Simulation summary

chalcopyrite copper indium sulfide in I-42d
functional: r²SCAN
rms atomic displacement of copper per Cartesian direction at 298 K: 0.131 Å
rms atomic displacement of indium per Cartesian direction at 298 K: 0.104 Å
rms atomic displacement of sulfur per Cartesian direction at 298 K: 0.099 Å

tetragonal NiPd$_3$S$_4$ in P4$_2$/m
functional: r²SCAN
rms atomic displacement of nickel per Cartesian direction at 298 K: 0.077 Å
rms atomic displacement of palladium per Cartesian direction at 298 K: 0.077 Å
rms atomic displacement of sulfur per Cartesian direction at 298 K: 0.075 Å

γ′-Co$_3$Ta
functional: r²SCAN
rms atomic displacement of tantalum per Cartesian direction at 298 K: 0.057 Å
rms atomic displacement of cobalt per Cartesian direction at 298 K: 0.061 Å

α-zinc phosphate in C2/c
functional: r²SCAN
rms atomic displacement of zinc per Cartesian direction at 298 K: 0.106 Å
rms atomic displacement of phosphorus per Cartesian direction at 298 K: 0.090 Å
rms atomic displacement of oxygen per Cartesian direction at 298 K: 0.115 Å

orthorhombic CdCo$_2$F$_8$Zn in Cmmm
functional: r²SCAN+U
rms atomic displacement of cadmium per Cartesian direction at 298 K: 0.099 Å
rms atomic displacement of zinc per Cartesian direction at 298 K: 0.091 Å
rms atomic displacement of cobalt per Cartesian direction at 298 K: 0.088 Å
rms atomic displacement of fluorine per Cartesian direction at 298 K: 0.123 Å

tetragonal N$_{11}$Si$_6$Y$_3$ in P4bm
functional: r²SCAN
rms atomic displacement of yttrium per Cartesian direction at 298 K: 0.069 Å
rms atomic displacement of silicon per Cartesian direction at 298 K: 0.054 Å
rms atomic displacement of nitrogen per Cartesian direction at 298 K: 0.072 Å

MAX-phase InNZr$_2$
functional: r²SCAN
rms atomic displacement of zirconium per Cartesian direction at 298 K: 0.058 Å
rms atomic displacement of indium per Cartesian direction at 298 K: 0.087 Å
rms atomic displacement of nitrogen per Cartesian direction at 298 K: 0.067 Å

trigonal O$_9$Sc$_4$V$_2$ in P-3c1
functional: r²SCAN+U
rms atomic displacement of scandium per Cartesian direction at 298 K: 0.067 Å
rms atomic displacement of vanadium per Cartesian direction at 298 K: 0.063 Å
rms atomic displacement of oxygen per Cartesian direction at 298 K: 0.077 Å

cubic Ga$_2$NV$_3$ in P4$_1$32
functional: r²SCAN
rms atomic displacement of vanadium per Cartesian direction at 298 K: 0.061 Å
rms atomic displacement of gallium per Cartesian direction at 298 K: 0.065 Å
rms atomic displacement of nitrogen per Cartesian direction at 298 K: 0.066 Å

tetragonal zinc gallium telluride (ZnGa$_2$Te$_4$) in I-42m
functional: r²SCAN+rVV10
rms atomic displacement of zinc per Cartesian direction at 298 K: 0.125 Å
rms atomic displacement of gallium per Cartesian direction at 298 K: 0.111 Å
rms atomic displacement of tellurium per Cartesian direction at 298 K: 0.108 Å

orthorhombic AlBa$_2$ScTe$_5$ in Cmc2$_1$
functional: r²SCAN+rVV10
rms atomic displacement of barium per Cartesian direction at 298 K: 0.122 Å
rms atomic displacement of scandium per Cartesian direction at 298 K: 0.114 Å
rms atomic displacement of aluminum per Cartesian direction at 298 K: 0.119 Å
rms atomic displacement of tellurium per Cartesian direction at 298 K: 0.115 Å

orthorhombic Cd$_3$S$_2$Se in Fdd2
functional: r²SCAN+rVV10
rms atomic displacement of cadmium per Cartesian direction at 298 K: 0.142 Å
rms atomic displacement of selenium per Cartesian direction at 298 K: 0.129 Å
rms atomic displacement of sulfur per Cartesian direction at 298 K: 0.125 Å

NpOCl4 in I4/m
functional: r²SCAN+rVV10
rms atomic displacement of neptunium per Cartesian direction at 298 K: 0.118 Å
rms atomic displacement of oxygen per Cartesian direction at 298 K: 0.158 Å
rms atomic displacement of chlorine per Cartesian direction at 298 K: 0.175 Å

MgCdSn2P4 in I-4
functional: r²SCAN+rVV10
rms atomic displacement of magnesium per Cartesian direction at 298 K: 0.113 Å
rms atomic displacement of cadmium per Cartesian direction at 298 K: 0.119 Å
rms atomic displacement of tin per Cartesian direction at 298 K: 0.096 Å
rms atomic displacement of phosphorus per Cartesian direction at 298 K: 0.099 Å

stannite-type copper cadmium tin selenide
functional: r²SCAN
rms atomic displacement of copper per Cartesian direction at 298 K: 0.143 Å
rms atomic displacement of cadmium per Cartesian direction at 298 K: 0.132 Å
rms atomic displacement of tin per Cartesian direction at 298 K: 0.103 Å
rms atomic displacement of selenium per Cartesian direction at 298 K: 0.110 Å

tetragonal ClFYb in P4/nmm
functional: r²SCAN
rms atomic displacement of ytterbium per Cartesian direction at 298 K: 0.090 Å
rms atomic displacement of chlorine per Cartesian direction at 298 K: 0.102 Å
rms atomic displacement of fluorine per Cartesian direction at 298 K: 0.097 Å

trigonal AlSiTe$_3$ in P-31m
functional: r²SCAN+rVV10
rms atomic displacement of aluminum per Cartesian direction at 298 K: 0.121 Å
rms atomic displacement of silicon per Cartesian direction at 298 K: 0.108 Å
rms atomic displacement of tellurium per Cartesian direction at 298 K: 0.110 Å

triclinic CuF$_{11}$NaZr$_2$ in P-1
functional: r²SCAN
rms atomic displacement of sodium per Cartesian direction at 298 K: 0.163 Å
rms atomic displacement of copper per Cartesian direction at 298 K: 0.094 Å
rms atomic displacement of zirconium per Cartesian direction at 298 K: 0.084 Å
rms atomic displacement of fluorine per Cartesian direction at 298 K: 0.152 Å

tetragonal Rh$_2$Si$_2$Th in I4/mmm
functional: r²SCAN
rms atomic displacement of thorium per Cartesian direction at 298 K: 0.064 Å
rms atomic displacement of rhodium per Cartesian direction at 298 K: 0.061 Å
rms atomic displacement of silicon per Cartesian direction at 298 K: 0.066 Å

cubic RhSbSe in P2$_1$3
functional: r²SCAN
rms atomic displacement of rhodium per Cartesian direction at 298 K: 0.060 Å
rms atomic displacement of antimony per Cartesian direction at 298 K: 0.064 Å
rms atomic displacement of selenium per Cartesian direction at 298 K: 0.066 Å

tetragonal Mo$_2$O$_6$W in P4$_2$/mnm
functional: r²SCAN+U
rms atomic displacement of tungsten per Cartesian direction at 298 K: 0.055 Å
rms atomic displacement of molybdenum per Cartesian direction at 298 K: 0.057 Å
rms atomic displacement of oxygen per Cartesian direction at 298 K: 0.076 Å

Ag2ZnSnS4 in I-42m
functional: r²SCAN
rms atomic displacement of silver per Cartesian direction at 298 K: 0.187 Å
rms atomic displacement of zinc per Cartesian direction at 298 K: 0.125 Å
rms atomic displacement of tin per Cartesian direction at 298 K: 0.106 Å
rms atomic displacement of sulfur per Cartesian direction at 298 K: 0.122 Å

omega-zirconium in P6/mmm
functional: r²SCAN
rms atomic displacement of zirconium per Cartesian direction at 298 K: 0.082 Å

orthorhombic BeCdSe$_2$ in Pna2$_1$
functional: r²SCAN
rms atomic displacement of cadmium per Cartesian direction at 298 K: 0.118 Å
rms atomic displacement of beryllium per Cartesian direction at 298 K: 0.105 Å
rms atomic displacement of selenium per Cartesian direction at 298 K: 0.095 Å